Computed values

Compound & Symmetry & Method & Remark & Energy of mixing ΔE$_{mix}$ (reference states: SnGe$_3$Se$_3$Te and SnGe$_3$Se$_3$S, both in space group Amm2) [meV per atom] \\
\hline
Sn$_2$Ge$_6$Se$_6$TeS & Imm2 & r²SCAN & doubtful: the cell and its end members may not have kept one structure & 4.303 \\